{"formula": "trigonal Ba₃SrFe₂O₉", "sg": "P3̄m1", "xc": "r2SCAN+U", "shear modulus μ [GPa]": 61.7, "tensile modulus [GPa]": 153, "Poisson ratio": 0.24, "density [g cm⁻³]": 5.99, "bulk modulus of elasticity [GPa]": 93.4, "universal anisotropy": 0.39}
{"formula": "Ru6Al5Si", "sg": "Cmmm", "xc": "r2SCAN", "shear modulus μ [GPa]": 124, "tensile modulus [GPa]": 315, "Poisson ratio": 0.27, "density [g cm⁻³]": 8.15, "bulk modulus of elasticity [GPa]": 232, "universal anisotropy": 0.05}
{"formula": "monoclinic Cd₂Sn₂AsP₃", "sg": "C2", "xc": "r2SCAN+rVV10", "shear modulus μ [GPa]": 29.6, "tensile modulus [GPa]": 77.1, "Poisson ratio": 0.30, "density [g cm⁻³]": 5.06, "bulk modulus of elasticity [GPa]": 64.9, "universal anisotropy": 0.76}
{"formula": "tetragonal Hf₄Mn₃Ru", "sg": "P4/mmm", "xc": "r2SCAN", "shear modulus μ [GPa]": 74.6, "tensile modulus [GPa]": 191, "Poisson ratio": 0.28, "density [g cm⁻³]": 12.4, "bulk modulus of elasticity [GPa]": 144, "universal anisotropy": 0.33}